DFT results

Within WC, a (110) film of Nb (about 9 Å thick, with Au for the outermost Nb) is found to have a calculated band gap of 0.0 eV.

The (10-10) surface of Nb2CN (R-3m) (5.4 Å film) was studied in SevenNet-0 (machine-learned potential), where its surface energy equals 2.1 J/m2.

GeBiTe₂ (R-3m, no. 166) was studied in vdW-DF-cx (remark: doubtful: it includes the strain energy of another functional's geometry), where its formation energy equals -0.1 eV/atom.

Within rev-vdW-DF2, a 2D sheet of Sb₂SeTe₂ (Cm, no. 8) (1 layer) (remark: doubtful) is found to have an electron affinity of 4.7 eV.

Within DFT-PBEsol, a substitutional aluminum impurity at the tin site in Cu₂FeSnS₄ (Fmm2, no. 42) (1 in 4) is found to have a calculated gap between filled and empty levels of 0.000 eV.

The (11-20) surface of InScSe3 (P63/mmc) (6.5 Å film) was studied in DFT-PBEsol, where its electron affinity equals 4.4 eV.

Within MS2, the (0001) face of hcp Cu (16.5 Å film) is found to have a density of states within about 0.2 eV of the Fermi level of 0.342 states/eV per atom.

A sheet of SnO2 (P-3m1) (2 layers) was studied in PBE+D3(BJ), where its ionization energy equals 8.3 eV. Experimentally, SnO2 (P42/mnm) has an ionisation energy of 8.6 eV.

The (11-20) surface of Na2HCl (R-3m) (3.7 Å film) was studied in DFT-PBE, where its ionization energy equals 4.9 eV.

Within DFT-HSE06, the (100) surface of tetragonal WO3 (P4/ncc) (10.5 Å film) is found to have a calculated band gap of 2.8 eV. Experimentally, bulk WO3 (phase not stated) has a band gap of 2.8 eV (orthorhombic).

Within TPSS, the (010) surface of LiSrSb (Pnma) (9.5 Å film) (remark: doubtful: it includes the strain energy of another functional's geometry) is found to have a surface energy of 0.7 J/m2.

The (100) surface of C54 TiGe2 (Fddd) (3.7 Å film) was studied in DFT-PBE, where its work function equals 3.8 eV.